Calculated properties

Formula; Symmetry; Case; Theory; Density of states within about 0.4 eV of the Fermi energy [states/eV per atom]
Y8GaTe4S3; R-3m; -; DFT (LDA); 0.391
Hf2Zr5C3N4; Cm; C(N)[0] defect (site 3 of 4), 42-atom supercell; DFT-HSE06; 0.186
Mg2ScZn; P4mm; Mg(Zn)[0] defect, 32-atom supercell; DFT-PBEsol; 0.687
Zr3Ir2NiZn2Ga; Cm; Sc(Zr) defect (site 1 of 2), 1 of 9 replaced; vdW-DF3-opt1; 0.653